{"formula": "Ru₂Rh₃CoAl₆", "sg": "Pmmm, no. 47", "case": "ε_[001] = -2%, uniaxial", "xc": "DFT (PBE)", "longest Rh bond length in the first coordination shell [angstrom]": 3.018, "⟨ε⊥⟩ [%]": 0.540}
{"formula": "LiAg3Rh2O6", "sg": "C2/m", "case": "+4.5% uniaxial strain along [001]", "xc": "DFT (PBE)", "longest Rh bond length in the first coordination shell [angstrom]": 2.015, "⟨ε⊥⟩ [%]": -1.755}
{"formula": "RhCo11", "sg": "Pmm2", "case": "+3% biaxial strain in the (100) plane", "xc": "DFT (PBEsol)", "longest Rh bond length in the first coordination shell [angstrom]": 2.577, "(100) out-of-plane strain [%]": -2.080}
{"formula": "rhodium silicide", "sg": "P2₁/c, no. 14", "case": "under biaxial strain of -2.25% in the (001) plane", "xc": "DFT (PBE)", "longest Rh bond length in the first coordination shell [angstrom]": 3.136, "(001) out-of-plane strain [%]": 3.133}
{"formula": "IrRhCo₂", "sg": "Cm, no. 8", "case": "ε_[010] = +2%, uniaxial", "xc": "DFT (PBEsol)", "longest Rh bond length in the first coordination shell [angstrom]": 2.675, "⟨ε⊥⟩ [%]": -0.489}
{"formula": "TiRh₂CuAl₈", "sg": "Cmmm, no. 65", "case": "ε_[001] = -1.5%, uniaxial", "xc": "DFT (PBE)", "longest Rh bond length in the first coordination shell [angstrom]": 2.745, "⟨ε⊥⟩ [%]": 0.202}
{"formula": "RhIrO4", "sg": "Pmn21", "case": "+0.75% uniaxial strain along [100]", "xc": "DFT (PBEsol)", "longest Rh bond length in the first coordination shell [angstrom]": 1.989, "⟨ε⊥⟩ [%]": -0.258}
{"formula": "Ru₅Rh", "sg": "C2/m, no. 12", "case": "under biaxial strain of +2.4% in the (001) plane", "xc": "r2SCAN meta-GGA", "longest Rh bond length in the first coordination shell [angstrom]": 2.790, "(001) out-of-plane strain [%]": -1.087}
{"formula": "IrRh", "sg": "Pmmm, no. 47", "case": "ε_[001] = -0.5%, uniaxial", "xc": "r2SCAN meta-GGA", "longest Rh bond length in the first coordination shell [angstrom]": 2.709, "⟨ε⊥⟩ [%]": 0.117}
{"formula": "RhCu₂Al₆", "sg": "C2/m, no. 12", "case": "at a pressure of 5 GPa", "xc": "r2SCAN meta-GGA", "longest Rh bond length in the first coordination shell [angstrom]": 2.765, "(V − V0)/V0 [%]": -4.101}
{"formula": "RuRhCo₂Al₄", "sg": "Pmm2, no. 25", "xc": "DFT (PBEsol)", "longest Rh bond length in the first coordination shell [angstrom]": 2.969}
{"formula": "Ru₂Rh", "sg": "Cmcm, no. 63", "case": "ε_[100] = -2.4%, uniaxial", "xc": "r2SCAN meta-GGA", "longest Rh bond length in the first coordination shell [angstrom]": 2.731, "⟨ε⊥⟩ [%]": 0.595}
{"formula": "Pd₃Rh₃SbBi₅", "sg": "Cm, no. 8", "case": "ε_[010] = +1.2%, uniaxial", "xc": "DFT (PBE)", "longest Rh bond length in the first coordination shell [angstrom]": 2.927, "⟨ε⊥⟩ [%]": -0.454}